Within HSE06 hybrid DFT, a SnO(010) slab (space group P212121) (t_film = 8.2 Å) is found to have a mean nearest-neighbour distance of 2.027 Å, a slab thickness between the outermost nuclei of 7.483 Å and a shortest interatomic distance of 1.970 Å.
Within DFT (PBEsol), the (11-20) surface of CePdSb (space group P63/mmc) (9.1 Å film) is found to have a mean nearest-neighbour distance of 2.744 Å, a slab thickness between the outermost nuclei of 7.400 Å and a shortest interatomic distance of 2.608 Å.
a Ca2AgAuAs2(11-20) slab (space group P-6m2) (t_film = 8.8 Å) was studied in r2SCAN meta-GGA, where its mean nearest-neighbour distance equals 2.653 Å, its slab thickness between the outermost nuclei equals 7.136 Å and its shortest interatomic distance equals 2.479 Å.
a PtSeTe(010) slab (space group P21/m) (t_film = 9.8 Å) was studied in DFT (PBEsol), where its mean nearest-neighbour distance equals 2.500 Å, its slab thickness between the outermost nuclei equals 7.919 Å and its shortest interatomic distance equals 2.413 Å.
Within DFT (PBEsol), a Co3Ni(111) slab (space group Pm-3m) (t_film = 4.0 Å) is found to have a mean nearest-neighbour distance of 2.359 Å, a slab thickness between the outermost nuclei of 1.951 Å and a shortest interatomic distance of 2.350 Å.
Within HSE06 hybrid DFT, the (010) surface of lithium azide (LiN3) (t_film = 6.6 Å) is found to have a mean nearest-neighbour distance of 1.401 Å, a slab thickness between the outermost nuclei of 5.134 Å and a shortest interatomic distance of 1.163 Å.
A film with its surfaces parallel to the (100) planes of CaRuSn (around 9 Å in thickness, indices relative to the ordered structure's axes, outermost Ca exchanged for Cd) was studied in DFT (PBEsol) (remark: doubtful: the cells may differ in a second way, such as a distortion that only some of them made, so their differences needn't come from the stated change), where its mean nearest-neighbour distance equals 2.675 Å and its vertical distance between the top and bottom atoms equals 6.581 Å.
a TaCo2B4(001) slab (space group Immm) (t_film = 18.5 Å) was studied in r2SCAN meta-GGA, where its mean nearest-neighbour distance equals 1.930 Å, its slab thickness between the outermost nuclei equals 16.82 Å and its shortest interatomic distance equals 1.783 Å.